{"compound": "ordered Mg0.5Cd0.5Co2O4", "space_group": "F-43m", "method": "DFT (PBE)", "mixing enthalpy with respect to Fd-3m CdCo2O4 and Fd-3m MgCo2O4 [meV/atom]": 13.93}